amorphous In-Ga oxide (In:Ga = 1:1), mean spectrum of 8 random O atoms, defect-free, quenched sample 2, 1 eV broadening, energy scale calibrated to ZnO's measured peak
functional: r²SCAN with half a core hole
remark: such values missed their lab check; a learned potential made the glass
photon energy at which the O K-edge absorption cross section first reaches 0.25 Mb: 531.89 eV
O K-edge absorption centroid position in the 528–548 eV window: 538.80 eV
O K-edge XAS peak position (1st of 2 peaks): 535.2 eV
O K-edge absorption peak energy (2nd of 2 peaks): 538.2 eV

amorphous In-Zn oxide (In:Zn = 1:1), O atom (of a hydroxyl; neighbours Zn at 2.04 Å (which has 4 O), Zn at 2.05 Å (4 O), In at 2.24 Å (6 O); H at 0.970 Å; 0.97 Å from the defect) at interstitial H (charge +1; as a hydroxyl; nearest metals Zn at 2.5 Å, Zn at 2.5 Å, In at 2.8 Å, In at 2.9 Å and In at 3.1 Å), 1 eV broadening, energy scale calibrated to ZnO's measured peak
functional: r²SCAN with a full core hole
remark: such values missed their lab check; a learned potential made the glass
photon energy at which the O K-edge absorption cross section first reaches 0.25 Mb: 533.60 eV
O K-edge absorption centroid position in the 528–548 eV window: 539.38 eV
O K-edge XAS peak position (1st of 3 peaks): 536.1 eV
O K-edge absorption peak energy (2nd of 3 peaks): 538.2 eV
energy position of peak 3 of 3 in the O K-edge absorption spectrum: 545.0 eV

a-In–Ga–Zn–O with cation ratio In:Ga:Zn = 2:1:2, O atom (neighbours Zn at 1.99 Å (which has 4 O), In at 2.05 Å (4 O), In at 2.12 Å (5 O), Zn at 2.12 Å (4 O); 3.0 Å from the defect) at an O vacancy (charge 0; the missing O was bonded to 1 In, 1 Ga and 1 Zn; nearest metals Ga at 1.6 Å, Zn at 1.6 Å, In at 2.0 Å, In at 3.5 Å and Ga at 3.6 Å), broadened by 1 eV, energy scale aligned to the experimental peak of ZnO
functional: r²SCAN with half a core hole
remark: such values missed their lab check; a learned potential made the glass
photon energy at which the O K-edge absorption cross section first reaches 0.25 Mb: 530.87 eV
O K-edge absorption centroid position in the 528–548 eV window: 538.96 eV
O K-edge XAS peak position (1st of 3 peaks): 534.0 eV
O K-edge absorption peak energy (2nd of 3 peaks): 540.3 eV
energy position of peak 3 of 3 in the O K-edge absorption spectrum: 542.3 eV

amorphous In-Ga-Zn oxide (In:Ga:Zn = 2:1:1), O atom (neighbours Ga at 1.91 Å (which has 4 O), Ga at 1.94 Å (4 O), Zn at 2.16 Å (4 O), In at 2.31 Å (5 O)), defect-free, quenched sample 1, 1 eV broadening, energy scale calibrated to ZnO's measured peak
functional: r²SCAN with a full core hole
remark: such values missed their lab check; a learned potential made the glass
photon energy at which the O K-edge absorption cross section first reaches 0.25 Mb: 532.31 eV
O K-edge absorption centroid position in the 528–548 eV window: 538.42 eV
O K-edge XAS peak position (1st of 3 peaks): 534.4 eV
O K-edge absorption peak energy (2nd of 3 peaks): 536.2 eV
energy position of peak 3 of 3 in the O K-edge absorption spectrum: 538.1 eV

a-In–Ga–Zn–O with cation ratio In:Ga:Zn = 1:1:2, O atom (neighbours Ga at 1.85 Å (which has 4 O), In at 2.08 Å (5 O), In at 2.19 Å (4 O); 3.57 Å from the defect) at an O vacancy (charge 0; the missing O was bonded to 1 In, 1 Ga and 2 Zn; nearest metals Zn at 1.6 Å, In at 1.9 Å, Zn at 2.3 Å, Ga at 2.5 Å and Zn at 3.2 Å), broadened by 1 eV, energy scale aligned to the experimental peak of ZnO
functional: r²SCAN with half a core hole
remark: such values missed their lab check; a learned potential made the glass; it may ionize in a larger cell; includes a lasting rearrangement of the glass
photon energy at which the O K-edge absorption cross section first reaches 0.25 Mb: 531.60 eV
O K-edge absorption centroid position in the 528–548 eV window: 538.35 eV
O K-edge XAS peak position (1st of 3 peaks): 534.0 eV
O K-edge absorption peak energy (2nd of 3 peaks): 537.2 eV
energy position of peak 3 of 3 in the O K-edge absorption spectrum: 543.7 eV

a-In–Ga–Zn–O with cation ratio In:Ga:Zn = 1:3:2, O atom (of a hydroxyl; neighbours Ga at 1.99 Å (which has 5 O), Ga at 2.00 Å (4 O), In at 2.44 Å (6 O); H at 0.970 Å; 0.97 Å from the defect) at interstitial H (charge +1; as a hydroxyl; nearest metals Ga at 2.5 Å, Ga at 2.6 Å, In at 2.9 Å, In at 3.3 Å and Zn at 3.5 Å), broadened by 1 eV, energy scale aligned to the experimental peak of ZnO
functional: LAK with a full core hole on r²SCAN geometries
remark: such values missed their lab check; a learned potential made the glass
photon energy at which the O K-edge absorption cross section first reaches 0.25 Mb: 533.44 eV
O K-edge absorption centroid position in the 528–548 eV window: 539.30 eV
O K-edge XAS peak position (1st of 2 peaks): 535.7 eV
O K-edge absorption peak energy (2nd of 2 peaks): 546.2 eV

a-In–Ga–Zn–O with cation ratio In:Ga:Zn = 3:1:2, O atom (neighbours Zn at 2.02 Å (which has 4 O), Ga at 2.10 Å (5 O), In at 2.22 Å (6 O), In at 2.24 Å (6 O)), no defects, quench #2, broadening = 1 eV, energy calibrated to expt. ZnO peak
functional: r²SCAN with half a core hole
remark: such values missed their lab check; a learned potential made the glass
photon energy at which the O K-edge absorption cross section first reaches 0.25 Mb: 531.71 eV
O K-edge absorption centroid position in the 528–548 eV window: 538.32 eV
O K-edge XAS peak position (1st of 3 peaks): 533.3 eV
O K-edge absorption peak energy (2nd of 3 peaks): 537.1 eV
energy position of peak 3 of 3 in the O K-edge absorption spectrum: 540.4 eV

amorphous In-Ga-Zn oxide (In:Ga:Zn = 2:2:1), mean spectrum of 32 random O atoms, defect-free, 1 eV broadening, energy scale calibrated to ZnO's measured peak
functional: r²SCAN with half a core hole
remark: such values missed their lab check; a learned potential made the glass
photon energy at which the O K-edge absorption cross section first reaches 0.25 Mb: 531.71 eV
O K-edge absorption centroid position in the 528–548 eV window: 538.70 eV
oxygen K-shell absorption peak energy E_p (only peak): 538.0 eV

amorphous In-Ga-Zn oxide (In:Ga:Zn = 5:1:3), O atom (neighbours Zn at 1.98 Å (which has 4 O), In at 2.12 Å (5 O), In at 2.17 Å (5 O), In at 2.26 Å (6 O)), defect-free, quenched sample 4, 1 eV broadening, energy scale calibrated to ZnO's measured peak
functional: LAK with a full core hole on r²SCAN geometries
remark: such values missed their lab check; a learned potential made the glass
photon energy at which the O K-edge absorption cross section first reaches 0.25 Mb: 531.88 eV
O K-edge absorption centroid position in the 528–548 eV window: 538.17 eV
O K-edge XAS peak position (1st of 2 peaks): 534.1 eV
O K-edge absorption peak energy (2nd of 2 peaks): 540.4 eV

amorphous InGaZnO4, O atom (neighbours Ga at 1.91 Å (which has 4 O), Ga at 1.96 Å (5 O), Ga at 1.97 Å (3 O), In at 2.47 Å (6 O); 3.25 Å from the defect) at an O vacancy (charge 0; the missing O was bonded to 1 Ga and 3 Zn; nearest metals Ga at 1.5 Å, Zn at 1.5 Å, Zn at 2.6 Å, Zn at 2.7 Å and Ga at 3.6 Å), 1 eV broadening, energy scale calibrated to ZnO's measured peak
functional: LAK with a full core hole on r²SCAN geometries
remark: such values missed their lab check; a learned potential made the glass
photon energy at which the O K-edge absorption cross section first reaches 0.25 Mb: 532.54 eV
O K-edge absorption centroid position in the 528–548 eV window: 538.84 eV
O K-edge XAS peak position (1st of 3 peaks): 535.0 eV
O K-edge absorption peak energy (2nd of 3 peaks): 537.5 eV
energy position of peak 3 of 3 in the O K-edge absorption spectrum: 539.2 eV

a-In–Ga–Zn–O with cation ratio In:Ga:Zn = 1:1:4, O atom (neighbours Ga at 1.92 Å (which has 4 O), Ga at 1.98 Å (4 O), Zn at 2.06 Å (4 O), Zn at 2.09 Å (4 O); 1.46 Å from the defect) at an O vacancy (charge +2; the missing O was bonded to 1 In, 1 Ga and 2 Zn; nearest metals Zn at 1.7 Å, Zn at 2.1 Å, Ga at 2.3 Å, In at 2.7 Å and Zn at 3.1 Å), broadened by 1 eV, energy scale aligned to the experimental peak of ZnO
functional: r²SCAN with half a core hole
remark: such values missed their lab check; a learned potential made the glass
photon energy at which the O K-edge absorption cross section first reaches 0.25 Mb: 533.08 eV
O K-edge absorption centroid position in the 528–548 eV window: 538.59 eV
oxygen K-shell absorption peak energy E_p (only peak): 536.2 eV

a-In–Ga–Zn–O with cation ratio In:Ga:Zn = 1:2:1, O atom (neighbours Ga at 1.83 Å (which has 4 O), Zn at 1.96 Å (5 O), In at 2.14 Å (5 O)), no defects, quench #3, broadening = 1 eV, energy calibrated to expt. ZnO peak
functional: r²SCAN with half a core hole
remark: such values missed their lab check; a learned potential made the glass
photon energy at which the O K-edge absorption cross section first reaches 0.25 Mb: 531.98 eV
O K-edge absorption centroid position in the 528–548 eV window: 538.86 eV
O K-edge XAS peak position (1st of 3 peaks): 534.1 eV
O K-edge absorption peak energy (2nd of 3 peaks): 537.0 eV
energy position of peak 3 of 3 in the O K-edge absorption spectrum: 539.8 eV